Task: estimate the r2SCAN+rVV10 result for Pb2Nb2Zr2C3 (P-3m1) (NSP calculation).
Answer: average volume per atom 16.9 Å^3/atom

Q: What does r2SCAN+rVV10 give for Ru2CsP2 (I4/mmm)?
A: The average volume per atom is 22.4 Å^3/atom.

Task: estimate the PBE result for Rh6MgAs4 (P-6m2).
Answer: magnetic moment per atom 0.00 Bohr magnetons per atom

When Zn2P2S6 (C2/m) is measured, the optical gap is 3.4 eV.
Q: What does an optimally tuned hybrid with spin-orbit coupling give for Zn2P2S6 (C2/m)?
A: The calculated energy band gap is 3.70 eV.

Q: What does HSE06 give for Mg4AsCl5 (Cmmm)?
A: The calculated energy band gap is 3.29 eV.

Q: What does r2SCAN give for chalcopyrite NaPN2 (I-42d)?
A: The G is 93 GPa and the elastic modulus (E) is 228 GPa.

Q: What does r2SCAN+rVV10 give for AlMg2TeI5 (Cm)?
A: The average volume per atom is 39.9 Å^3/atom.

Task: estimate the RPBE result for the (1 1 -1) surface of AlIr2Y2 (C2/c).
Answer: ΔE_N (RPBE) -0.73 eV